First-principles data

r2SCAN+rVV10 predicts that Sn(100)/ZrC(100) has a work of interfacial separation of 1.41 J m-2, a shortest interatomic distance across the interface of 2.27 Å and a ΔΦ (Sn relative to ZrC) of 0.0312 eV.